r2SCAN+rVV10//rev-vdW-DF2 predicts that the NH2NH adsorbate on Rh(211) precovered with acetylacetonate (acac) at an areal density of 1.7 nm⁻² (1.78 nm² cell, acac: acetylacetonate) (remark: the same calculation in rev-vdW-DF2 missed its lab check on clean surfaces; the clean surface was searched harder than the layer; the slab's lower magnetic state isn't used; the clean surface's cell may differ in width) has a coverage-induced change in adsorption energy from the clean surface (positive if weaker) of 0.18 eV.
r2SCAN+rVV10//rev-vdW-DF2 gives Al(C2H5)3 adsorbed on Al/Ni-terminated NiAl(110) precovered with 2.4 dmap per nm² (1.64 nm² cell, dmap: 1-dimethylamino-2-propoxide) (remark: the same calculation in rev-vdW-DF2 missed its lab check on clean surfaces; it may split as it lands; the layer has a lower arrangement that the search missed; the clean surface's cell may differ in width; it binds differently on the clean surface) a coverage-induced change in adsorption energy from the clean surface (positive if weaker) of 0.82 eV.
optB88-vdW//rev-vdW-DF2 predicts that N2 on Ru(0001) with 1.3 dmpd nm⁻² preadsorbed (1.59 nm² cell, dmpd: 2,4-dimethylpentadienyl) (remark: the same calculation in rev-vdW-DF2 missed its lab check on clean surfaces; the clean surface's cell may differ in width) has a coverage-induced change in adsorption energy from the clean surface (positive if weaker) of 0.00 eV.
RPBE//rev-vdW-DF2 predicts that TaBr5 adsorbed on Al-terminated Al3Ta(110) precovered with 5.0 C2H5 per nm² (1.4 nm² cell) (remark: the same calculation in rev-vdW-DF2 missed its lab check on clean surfaces; it binds differently on the clean surface) has a coverage-induced change in adsorption energy from the clean surface (positive if weaker) of 1.30 eV.
RPBE//rev-vdW-DF2 gives CH3CHOH adsorbed on the Mo(110) surface precovered with 2.9 × 10^14 (CH3)3CN/cm² (cell cross-section 1.75 nm^2) (remark: the same calculation in rev-vdW-DF2 missed its lab check on clean surfaces; the clean surface's cell may differ in width) a coverage-induced change in adsorption energy from the clean surface (positive if weaker) of 1.00 eV.
RPBE//rev-vdW-DF2 predicts that Al(C2H5)3 adsorbed on Al-terminated γ-TiAl(110) precovered with 2.9 CH3CH(CH3)O per nm² (cell cross-section 1.37 nm^2) (remark: the same calculation in rev-vdW-DF2 missed its lab check on clean surfaces; it may split as it lands; an adsorbed state may be short-lived; it binds differently on the clean surface) has a coverage-induced change in adsorption energy from the clean surface (positive if weaker) of 0.99 eV.
optB88-vdW//rev-vdW-DF2 gives SiH3CH3 on CH3CH(CH3)O-covered C54 TiSi2(111) (Si-terminated, initially 4.4 CH3CH(CH3)O/nm²) (cell cross-section 1.36 nm^2) (remark: the same calculation in rev-vdW-DF2 missed its lab check on clean surfaces; the surface itself rearranges; the layer rearranges into a lower form than its reference; an adsorbed state may be short-lived; the search may have missed a lower arrangement of the layer; it binds differently on the clean surface) a coverage-induced change in adsorption energy from the clean surface (positive if weaker) of 0.14 eV.
rev-vdW-DF2 predicts that Ir(EtCp)(chd) adsorbed on Ir(111) precovered with 3.7 NH per nm² (1.61 nm² cell, chd: 1,3-cyclohexadiene) (remark: this method missed its lab check on clean surfaces; the layer has a lower arrangement that the search missed; the search may have missed a lower arrangement of the layer; it binds differently on the clean surface) has a coverage-induced change in adsorption energy from the clean surface (positive if weaker) of 0.35 eV.
RPBE//rev-vdW-DF2 gives SiH3 adsorbed on silicon-terminated IrSi(011) (lattice axes b < a < c) with a precoverage of 15.3 Si per nm² (cell cross-section 1.57 nm^2) (remark: the same calculation in rev-vdW-DF2 missed its lab check on clean surfaces; an adsorbed state may be short-lived; the layer is metastable) a coverage-induced change in adsorption energy from the clean surface (positive if weaker) of 0.33 eV.
r2SCAN+rVV10//rev-vdW-DF2 gives CH3O-precovered (7.9 nm⁻²), Si-terminated TaSi2(10-12) with adsorbed SiHI2 (cell cross-section 1.53 nm^2) (remark: the same calculation in rev-vdW-DF2 missed its lab check on clean surfaces; the surface itself rearranges; the layer rearranges into a lower form than its reference; an adsorbed state may be short-lived; the search may have missed a lower arrangement of the layer; may include a further rebuilding of the surface) a coverage-induced change in adsorption energy from the clean surface (positive if weaker) of 1.04 eV.
optB88-vdW//rev-vdW-DF2 predicts that SiH3SiH2SiH2 adsorbed on Ru/Si-terminated CsCl-type RuSi(110) precovered with 6.2 CO per nm² (cell cross-section 0.97 nm^2) (remark: the same calculation in rev-vdW-DF2 missed its lab check on clean surfaces; an adsorbate has partly split) has a coverage-induced change in adsorption energy from the clean surface (positive if weaker) of 1.81 eV.
RPBE//rev-vdW-DF2 predicts that Pt(CH3)3Cp adsorbed on Si-terminated PtSi(011) (axes b < a < c) precovered with 5.7 I per nm² (1.58 nm² cell) (remark: the same calculation in rev-vdW-DF2 missed its lab check on clean surfaces; it binds differently on the clean surface) has a coverage-induced change in adsorption energy from the clean surface (positive if weaker) of 0.14 eV.
r2SCAN+rVV10//rev-vdW-DF2 gives Si2H6 adsorbed on Co/Si-terminated CoSi(100) precovered with 2.6 acac per nm² (1.56 nm² cell, acac: acetylacetonate) (remark: the same calculation in rev-vdW-DF2 missed its lab check on clean surfaces; the surface itself rearranges; the layer rearranges into a higher form than its reference, and a lower one may exist; it may split as it lands; an adsorbed state may be short-lived; the slab's lower magnetic state isn't used; the clean surface's cell may differ in width) a coverage-induced change in adsorption energy from the clean surface (positive if weaker) of 1.97 eV.
RPBE//rev-vdW-DF2 gives Al(CH3CH(CH2)CH3)3 adsorbed on Al-terminated RuAl(100) precovered with 1.9 (EtCp) per nm² (1.61 nm² cell) (remark: the same calculation in rev-vdW-DF2 missed its lab check on clean surfaces; the layer rearranges into a lower form than its reference; it binds differently on the clean surface) a coverage-induced change in adsorption energy from the clean surface (positive if weaker) of 0.46 eV.
RPBE//rev-vdW-DF2 predicts that AlCl3 adsorbed on Al-terminated θ-CuAl2(001) precovered with 3.8 (Cp) per nm² (cell cross-section 1.83 nm^2) (remark: the same calculation in rev-vdW-DF2 missed its lab check on clean surfaces; the surface itself rearranges; the search may have missed a lower arrangement of the layer; the clean surface's cell may differ in width; it binds differently on the clean surface) has a coverage-induced change in adsorption energy from the clean surface (positive if weaker) of 0.65 eV.
r2SCAN+rVV10//rev-vdW-DF2 gives WOF4 on Si-terminated tetragonal WSi2(112) with 6.4 preadsorbed Cl atoms per nm² (cell cross-section 1.24 nm^2) (remark: the same calculation in rev-vdW-DF2 missed its lab check on clean surfaces; the surface itself rearranges; the layer has a lower arrangement that the search missed; may include a further rebuilding of the surface; it binds differently on the clean surface) a coverage-induced change in adsorption energy from the clean surface (positive if weaker) of 0.01 eV.
r2SCAN+rVV10//rev-vdW-DF2 gives H2 adsorbed on the Si-terminated Mo3Si(110) surface pre-covered by 8.9 Cl nm⁻² (cell cross-section 1.35 nm^2) (remark: the same calculation in rev-vdW-DF2 missed its lab check on clean surfaces; it binds differently on the clean surface) a coverage-induced change in adsorption energy from the clean surface (positive if weaker) of 0.40 eV.
RPBE//rev-vdW-DF2 predicts that HI on Si-terminated tetragonal MoSi2(112) with 5.6 preadsorbed I atoms per nm² (cell cross-section 1.24 nm^2) (remark: the same calculation in rev-vdW-DF2 missed its lab check on clean surfaces; the surface itself rearranges; an adsorbed state may be short-lived; the search may have missed a lower arrangement of the layer) has a coverage-induced change in adsorption energy from the clean surface (positive if weaker) of 0.03 eV.
r2SCAN+rVV10//rev-vdW-DF2 gives Si2H6 adsorbed on Si-terminated MnP-type RhSi(011) (axes b < a < c) precovered with 4.4 PF3 per nm² (cell cross-section 1.58 nm^2) (remark: the same calculation in rev-vdW-DF2 missed its lab check on clean surfaces; an adsorbed state may be short-lived; it binds differently on the clean surface) a coverage-induced change in adsorption energy from the clean surface (positive if weaker) of 0.70 eV.
rev-vdW-DF2 gives Al(CH3)2 on Al/Sc-terminated Al3Sc(111) in the presence of preadsorbed bromine (8.6 × 10¹⁴ atoms/cm²) (cell cross-section 1.16 nm^2) (remark: this method missed its lab check on clean surfaces; the layer rearranges into a higher form than its reference, and a lower one may exist; an adsorbed state may be short-lived; it binds differently on the clean surface) a coverage-induced change in adsorption energy from the clean surface (positive if weaker) of 0.34 eV.